HSE predicts that GaCo2W [P4/mmm] has a calculated band gap of 0.0 eV.
DFT-LDA gives RbPBr6 [C2/m] (+3% biaxial strain in the (001) plane) (remark: without LO-TO splitting) a highest-frequency Γ mode without LO–TO splitting of 348 cm^-1.